Simulation summary

When a (011)-oriented surface of MnP-type PtGe is calculated with r²SCAN, the WF is 4.80 eV. When Ti3WN4 (space group Pm-3m) is calculated with r²SCAN, for the best-conducting or the mean polarisation (remark: above a zero of ε1 at 3.15 eV that is too damped to count), the ħω_p of the lowest plasmon (most conductive polarisation or polarisation average) is 16.20 eV. When K2MnSe2 (space group Ibam) (temperature: 300) is calculated with HSE06 (remark: without scattering by spins), the largest eigenvalue of the κl tensor at room temperature (HSE06 + BTE) is 1.36 W/(m·K), the HSE06-BTE average κ_lat at room temperature with no isotope scattering is 0.99 W/(m·K), the 300 K lattice thermal conductivity (LTC) along a from the Peierls–Boltzmann equation using HSE06 is 0.92 W/(m·K), the bb component of the lattice thermal conductivity tensor at room temperature (BTE with HSE06 force constants) is 0.68 W/(m·K) and the phonon thermal conductivity along c at room temperature from Boltzmann transport calculations with the HSE06 hybrid functional is 1.36 W/(m·K). When Ca2Si5N8 (space group Cc) is calculated with r²SCAN, the E_form is -1.41 eV atom⁻¹. We ran r²SCAN on Li4Ba3Bi4 (space group Immm) and found that its bulk modulus K is 30 GPa. We ran rev-vdW-DF2 on La2SbI2 (space group P-3m1) and found that its total magnetic moment per atom is 0.00 Bohr magnetons per atom. We ran r²SCAN+rVV10 on Mg2HgCdSe4 (space group I-4) and found that its E_form is -0.96 eV atom⁻¹. We ran PBEsol on Y3As2Se (space group Immm) and found that its logarithmic average phonon frequency ω_log is 18.6 meV and its product λ⟨ω²⟩ of EPC constant and mean square phonon frequency is 88 meV². When KYTe2 (space group R-3m) is calculated with AMSET without the carriers' screening of phonons (r²SCAN's bands fitted to HSE06's, with spin-orbit coupling), the fraction of electron scattering due to polar phonons in the pure crystal at 900 K is 97 %, the AMSET peak σS² along the most favourable axis divided by σS² along the least favourable axis at equal n-type doping and 900 K is 6.2, the AMSET power factor at 900 K and optimal electron doping along the most favourable axis is 18.8 μW/(cm K²), the σ (AMSET, ne = 10¹⁹ cm⁻³, T = 900 K) is 11 S/cm and the AMSET-calculated mobility at 900 K for an electron concentration of 10¹⁹ cm⁻³ is 7 cm2/V·s. When Mg2CdS3 (space group Cmc21) is calculated with HSE06, the calculated Eg^dir is 3.70 eV and the calculated energy gap including spin-orbit interaction is 3.67 eV. When Tl4MgI6 (space group Im-3m) is calculated with the Bethe-Salpeter equation (on r²SCAN's bands), the BSE-calculated electron–hole binding energy of the lowest-lying spin-singlet exciton is 0.284 eV, the polarization-maximized oscillator strength of the lowest bright excitonic transition is 0.5 per nm³, the total oscillator strength f_tot of the first bright exciton is 0.46 per nm³, the offset above S1 of the lowest singlet exciton that is not optically dark is 33 meV and the first bright exciton energy above S1 is 33 meV. We ran r²SCAN+U with the gap of HSE06, with independent particles on Mn2VO5 (space group Pnma) and found that its extinction coefficient k of the film at 365 nm is 0.48 and its n_film(365 nm) is 2.77.